LDA gives neutral antisite bismuth on the cadmium sublattice (Bi_Cd) (next to 6 S) in CdBiS2Cl (C2/m) (30-atom cell) a calculated width of the largest electronic gap close to EF of 1.372 eV and a calculated occupied-unoccupied gap of 0.000 eV.

rVV10 predicts that a sheet of HfTiSnS6 (R3) (1 layer) (remark: doubtful) has an E_vac − E_CBM of 6.08 eV.

r²SCAN predicts that a neutral nitrogen vacancy defect (v_N) in Hf6C3N2O (P-1) (36-atom cell, from the pure elements) (remark: doubtful) has a defect formation enthalpy ΔHf of 3.59 eV.

r²SCAN predicts that W substituting for V in rutile VO2 (P42/mnm) (25% W) has a unit cell dimension a of 4.614 Å, a c of 2.925 Å, a doped-site bond distance d_avg, averaged over the 6 nearest neighbours of 1.931 Å and a per-atom volume change ΔV/V0 of 6.304 %.

PBEsol+DMFT gives KV3Sb5 (P6/mmm) a largest screened d-shell local moment in the paramagnetic phase of 0.340 μ_B and a largest instantaneous d-shell magnetic moment of 1.909 μ_B.

r2SCAN+rVV10 predicts that the (0001) facet of AgAl (P63/m) (9.4 Å film) has a DOS near EF (about ±0.2 eV) of 0.290 states/eV per atom.

HSE06 gives a gold atom occupying a lead lattice site (Au_Pb) (6-fold site) in PbS (P21/m) (1 in 16) (remark: doubtful: it includes the strain energy of another functional's geometry) an energy of substitution of 2.11 eV.

optPBE-vdW gives Cs3K2AgSb2 (R-3m) (remark: doubtful: it includes the strain energy of another functional's geometry) a ΔEf of -0.50 eV/atom.